Calculated properties

At the LDA level, C7H3ClN2O2 in P-1, no. 2 (+0.8% uniaxial strain parallel to [010]) shows a computed direct gap Eg,dir of 2.586 eV.